Computed values

| compound | space group | case | functional | remark | result |
|---|---|---|---|---|---|
| 1T'-molybdenum ditelluride | - | isolated In solute atom | r²SCAN+rVV10 | it replaces Te; with a chemical potential of -0.29 eV for the replaced atom | solution energy relative to the elemental solute 0.76 eV |
| Mn0.5Cd0.5Se | P6_3mc, no. 186 | disordered solid solution | r²SCAN+rVV10 | - | V/N 26.5 Å3/atom |
| Ba3In2P4 (barium indium phosphide) | C2/c, no. 15 | (1 1 0) face, terminated by Ba over P, from the bulk band edges | HSE06 | - | ionisation energy 3.37 eV |
| K2OHBr | P2_1/m, no. 11 | interstitial H (H_i) | r²SCAN with HSE06 band edges | - | number of unpaired electrons (q = +1) 0.00; number of unpaired electrons (q = 0) 1; number of unpaired electrons (q = -1) 0.00 |